First-principles data

We ran PBE on LiNO3 in R-3c and found that its lowest optical phonon at the zone centre (negative if imaginary) is 114.7 cm⁻¹, its mean electronic relative permittivity is 2.602, its long-wavelength refractive index (mean over directions) is 1.613 and its birefringence (extraordinary less ordinary index) is -0.276. In the lab, LiNO3 (R-3c) shows a refractive index of 1.435 (at 589 nm, along c).

We ran PBE+D3(BJ) on BaSnF4 in P4/nmm (+2% uniaxial strain along [110]) and found that its lowest optical phonon at the zone centre (negative if imaginary) is 22.02 cm⁻¹, its mean electronic relative permittivity is 3.158 and its long-wavelength refractive index (mean over directions) is 1.777.

We ran PET-MAD-S 1.6 (machine-learned potential) on hexagonal La5Sn3 in P63/mcm, no. 193 and found that its lowest optical phonon at the zone centre (negative if imaginary) is 15.52 cm⁻¹.

When wurtzite AlN in P63mc, no. 186 (-2.4% biaxial strain in the (0001) plane) is calculated with SevenNet-l3i5 (machine-learned potential), the lowest optical phonon at the zone centre (negative if imaginary) is 226.8 cm⁻¹.

We ran r²SCAN on tetragonal ordered Na0.8Li0.2H in I4/mmm, no. 139 and found that its lowest optical phonon at the zone centre (negative if imaginary) is -224.3 cm⁻¹.

We ran r²SCAN on tetragonal ordered Mg0.5Cd0.5Te in P4/mmm, no. 123 (-1.5% uniaxial strain along [001]) and found that its lowest optical phonon at the zone centre (negative if imaginary) is 29.01 cm⁻¹.

When monoclinic SnSi5C6 in Cm, no. 8 is calculated with SevenNet-l3i5 (machine-learned potential), the lowest optical phonon at the zone centre (negative if imaginary) is 129.4 cm⁻¹.

We ran PET-MAD-S 1.6+D3(BJ) (machine-learned potential) on wurtzite AlSb (-1.5% biaxial strain in the (10-10) plane) and found that its lowest optical phonon at the zone centre (negative if imaginary) is 45.94 cm⁻¹.

When trigonal In2Ga3AlSb6 in P3m1, no. 156 is calculated with PBEsol, the lowest optical phonon at the zone centre (negative if imaginary) is 24.85 cm⁻¹.

When B20 RuSi (at 1.5 GPa) is calculated with PBEsol, the lowest optical phonon at the zone centre (negative if imaginary) is 164.7 cm⁻¹.

We ran PET-MAD-S 1.6 (machine-learned potential) on tetragonal PbGe4S5 in I4/mmm, no. 139 and found that its lowest optical phonon at the zone centre (negative if imaginary) is -148.6 cm⁻¹.

We ran MACE-MPA-0 (machine-learned potential) on tetragonal LuBiAl2O6 in P4/mmm, no. 123 and found that its lowest optical phonon at the zone centre (negative if imaginary) is -255.4 cm⁻¹.